First-principles data

Formula; Case; Functional; Remark; Molecular adsorption energy, E(surface + molecule) − E(surface) − E(molecule) [eV]
non-crystalline SiO2 with 4.1 surface OH groups per square nanometer; "HfCl4 adsorbed on a full inhibitor layer of butyl(dimethylamino)dimethylsilane (bound by SiMe2(nBu)(NMe2) + H* → SiC6H15* + C2H7N; 2.1 per nm²), less one molecule per cell,, in-plane cell area 1.45 nm²"; HSE06-D3(BJ)//r²SCAN+rVV10; "not checked against measurements; one patch of a glass that a learned potential made; the slab has a lower form"; -1.06